rhombohedral MoMg₃O₆ (No. 146); r2SCAN meta-GGA; bulk modulus: 150 GPa
tetragonal ZrHf₂Si₂ (No. 127); r2SCAN meta-GGA; bulk modulus: 145 GPa
rhombohedral Au₆Cu₇ (No. 166); r2SCAN meta-GGA; bulk modulus: 150 GPa
tetragonal Zr₂Si (No. 140); DFT (PBEsol); bulk modulus: 135 GPa
rhombohedral ScCrB₂O₆ (No. 148); r2SCAN+U; bulk modulus: 194 GPa
tetragonal Mo₈ZnO₁₀ (No. 109); r2SCAN+rVV10; bulk modulus: 239 GPa
hexagonal InPt₂Dy (No. 194); r2SCAN meta-GGA; bulk modulus: 137 GPa
tetragonal Mn₄ZrYGe₄ (No. 123); r2SCAN meta-GGA; bulk modulus: 93 GPa